B/Y co-substituted wurtzite AlN with cation-site fractions of 16.7% B and 16.7% Y, no applied stress, one SQS realization with cell contents Al32B8Y8N48, uniformly poled (one domain); DFT-PBEsol (remark: not checked against measurements); C11 235 GPa; C12 105 GPa; C13 110 GPa; C33 268 GPa; C44 90 GPa
vacancy-compensated Mg-doped wurtzite Al0.75Sc0.25N (Mg on 18.8% of cation sites, vacancies on 6.25% of N sites), no applied stress, one SQS realization with cell contents Al27Sc12Mg9N45, uniformly poled (one domain); DFT-r2SCAN (remark: not checked against measurements); C11 253 GPa; C12 127 GPa; C13 108 GPa; C33 99 GPa; C44 93 GPa
aluminum-doped Hf0.5Zr0.5O2 in the polar Pca2_1 phase, Al on 6.25% of cation sites with compensating V_O on 1.56% of O sites, film orientation (111), biaxial strain 0%, alloy model: one Hf15Zr15Al2O63 SQS, domain state: single, tensor axes: 1 = long axis, 3 = P direction from the fluorite reference; DFT (LDA) (remark: not checked against measurements); C11 362 GPa; C22 401 GPa; C33 400 GPa; C23 140 GPa; C13 119 GPa; C12 148 GPa
polar orthorhombic (Pca21) HfO2 with Fe on 18.8% of the cation sites and compensating vacancies on 4.69% of the O sites, stress-free, one quasi-random Hf26Fe6O61 cell, single domain, axis 1 the long one and 3 along the polarization as counted from fluorite; DFT-PBEsol (remark: not checked against measurements; the gap is narrow, which makes responses unsure); C11 279 GPa; C22 332 GPa; C33 337 GPa; C23 108 GPa; C13 83 GPa; C12 105 GPa